Calculated properties

- ReO2F3 (rhenium dioxide trifluoride) in Cmce, (1 0 0) surface: r²SCAN+rVV10 specific surface energy 0.14 J m-2
- Sc2Al in P63/mmc, (10-13) surface: DFT (r2SCAN) specific surface energy 1.49 J m-2
- Rb16PbHg7F32(0 0 1) in P4/mmm: DFT (r2SCAN) (remark: perhaps lowered by a distortion) specific surface energy 0.22 J m-2
- Sc3PN in Pnma, (301) surface: DFT (r2SCAN) specific surface energy 1.40 J m-2
- Sr3Ta6Si4O26(21-30) in P-62m: DFT (r2SCAN) (remark: may be polar) specific surface energy 1.48 J m-2
- InGaGeS(1 0 2) in I212121: DFT (r2SCAN) specific surface energy 0.59 J m-2
- SrCu4Au8(0 0 1) in I4/mmm: DFT (r2SCAN) specific surface energy 1.06 J m-2
- La3Sc5O12(1 0 0) in Ia-3d: DFT (r2SCAN) specific surface energy 1.31 J m-2
- Sr2CuSi(0001) in R3m: r²SCAN+rVV10 specific surface energy 0.44 J m-2
- Gd3GaO6(1 1 0) in Cmc21: DFT (r2SCAN) specific surface energy 1.06 J m-2
- MnPd15Se32(0 0 1) in P-1: DFT (r2SCAN) specific surface energy 0.52 J m-2
- BiNbO4 in Cmc21, (021) surface: DFT (r2SCAN) specific surface energy 0.81 J m-2
- chalcopyrite CdSiAs2 in I-42d, (103) surface: DFT (r2SCAN) specific surface energy 0.75 J m-2
- AgCdGaTe3(1 1 0) in I-42d: r²SCAN+rVV10 specific surface energy 0.38 J m-2
- ThRu3Si2(21-31) in P6/mmm: r²SCAN+rVV10 specific surface energy 2.27 J m-2
- Ti9C2N4 in P-3c1, (11-23) surface: DFT (r2SCAN) specific surface energy 2.27 J m-2
- VMnCoGa(1 1 1) in F-43m: DFT (r2SCAN) specific surface energy 2.00 J m-2
- Y3C(0001) in P-3m1: r²SCAN+D4 specific surface energy 0.95 J m-2
- Ga3BN4(0 1 0) in Cm: r²SCAN+rVV10 specific surface energy 1.62 J m-2
- MgIn2SnO6(10-17) in R3: DFT (r2SCAN) specific surface energy 1.37 J m-2
- Ti5Zn2Al(1 1 4) in I4/mmm: DFT (r2SCAN) specific surface energy 1.87 J m-2
- Cu2MgSnTe4(1 0 1) in I-4: DFT (r2SCAN) specific surface energy 0.39 J m-2
- Ba15MnO4F24(2 0 1) in Cm: DFT (r2SCAN) specific surface energy 0.37 J m-2
- Ir7In(3 3 1) in Fm-3m: DFT (r2SCAN) specific surface energy 2.35 J m-2
- HfCuGe(2 1 0) in Pnma: DFT (r2SCAN) specific surface energy 1.56 J m-2
- Sc7Si2Te2 in Imm2, (010) surface: r²SCAN+rVV10 specific surface energy 0.99 J m-2
- Sc2Zr2N3(3 1 -1) in C2/m: DFT (r2SCAN) specific surface energy 1.43 J m-2
- Ti2Rh6B(1 1 1) in Fm-3m: DFT (r2SCAN) specific surface energy 2.47 J m-2
- Hf2Ni6Pt in C2/m, (20-1) surface, no spin: DFT (r2SCAN) specific surface energy 2.19 J m-2
- BaAl5(21-31) in P6/mmm: DFT (PBEsol) specific surface energy 0.89 J m-2
- ZnGaSnSb3(0 1 3) in Imm2: r²SCAN+rVV10 specific surface energy 0.62 J m-2
- Cd4BeTe5(3 1 0) in I-4: DFT (r2SCAN) specific surface energy 0.38 J m-2